DFT results

r²SCAN predicts that an O vacancy near the interface of amorphous Al2O3 on amorphous InGaZn4O7 (5.0 Å into the amorphous InGaZn4O7 from interface 1, at a site bonded to 1 Ga + 3 Zn) (remark: one site in one model; the glass itself may hold the carrier; includes a wider rearrangement of the stack; a lower structure may be missing; the same calculation in HSE06 missed its lab check) has a trap energy ET − EV for the +2/0 transition, with respect to the a-InGaZn4O7 valence band of 0.89 eV.
HSE06 gives nitrogen on the oxygen site with added hydrogen near the interface of a-HfO2 on a-InGaZn4O7 (depth in a-InGaZn4O7 = 2.7 Å, relative to interface 1) (remark: one site in one model; a metastable level; the glass itself may hold the carrier; the passivant doesn't stay bonded at the defect; this method missed its lab check) a trap energy ET − EV for the +1/0 transition, with respect to the a-InGaZn4O7 valence band of 0.89 eV.